{"compound": "YNaO2", "space_group": "C2/m", "method": "PBEsol", "remark": "doubtful: it relaxed to a cell whose proportions differ from the given one's by over 8%", "lowest zone-center optical phonon frequency (negative if imaginary) [cm-1]": 131.4, "average high-frequency dielectric constant": 3.634, "zero-frequency electronic refractive index (directional average)": 1.906}
{"compound": "YBiO3", "space_group": "R-3", "method": "HSE06+D3(BJ)", "lowest zone-center optical phonon frequency (negative if imaginary) [cm-1]": 116.0}
{"compound": "Ag2Pd6B", "space_group": "Fm-3m", "method": "PET-MAD-S 1.6 (machine-learned potential)", "lowest zone-center optical phonon frequency (negative if imaginary) [cm-1]": 83.29}
{"compound": "HgCu2SiSe4", "space_group": "I-42m", "system": "(001) plane strained biaxially by -4.5%", "method": "r²SCAN", "lowest zone-center optical phonon frequency (negative if imaginary) [cm-1]": 34.96}
{"compound": "ordered TlGaS1.5Te0.5", "space_group": "P3m1", "system": "1 GPa", "method": "LDA", "lowest zone-center optical phonon frequency (negative if imaginary) [cm-1]": 18.77}
{"compound": "YSH", "space_group": "P6_3/mmc", "system": "(11-20) plane strained biaxially by -2%", "method": "HSE06", "lowest zone-center optical phonon frequency (negative if imaginary) [cm-1]": 132.4}
{"compound": "SnNi2Zr2", "space_group": "Cmmm", "method": "PET-OMat-S (machine-learned potential)", "lowest zone-center optical phonon frequency (negative if imaginary) [cm-1]": 93.91}
{"compound": "LaRu2GeAs", "space_group": "I4mm", "method": "HSE06", "lowest zone-center optical phonon frequency (negative if imaginary) [cm-1]": 113.9}